Calculated properties

La5Rh2Au5 (C2/m) by r²SCAN -> average Bader charge of La 1.53 e, average Bader charge of Rh -0.91 e, average Bader charge of Au -1.17 e
KLaTeSe (R3m, rhombohedral) by r²SCAN+rVV10 -> average Bader charge of K 0.80 e, average Bader charge of La 1.81 e, average Bader charge of Te -1.26 e, average Bader charge of Se -1.34 e
Sr₂PtIrO₆ (C2/m, monoclinic) by r²SCAN -> average Bader charge of Sr 1.62 e, average Bader charge of Pt 0.95 e, average Bader charge of Ir 2.17 e, average Bader charge of O -1.06 e
Cs3Zr2P5S18 (Cc) by r²SCAN+rVV10 -> average Bader charge of Cs 0.86 e, average Bader charge of Zr 2.17 e, average Bader charge of P 1.64 e, average Bader charge of S -0.84 e
Hf₂Co₂Zn₃ (C2/m, monoclinic) by r²SCAN -> average Bader charge of Hf 1.49 e, average Bader charge of Co -1.05 e, average Bader charge of Zn -0.29 e
C₆H₄IN₃ (Cmce, orthorhombic) by r²SCAN+rVV10 -> average Bader charge of C 0.40 e, average Bader charge of H 0.29 e, average Bader charge of N -1.31 e, average Bader charge of I 0.39 e
LiCr₅Te₈ (F4̄3m, cubic) by r²SCAN+rVV10 -> average Bader charge of Li 0.86 e, average Bader charge of Cr 0.98 e, average Bader charge of Te -0.72 e
La5Sb2NSe (P4/mmm) by r²SCAN+rVV10 -> average Bader charge of La 1.41 e, average Bader charge of Sb -1.85 e, average Bader charge of N -1.78 e, average Bader charge of Se -1.57 e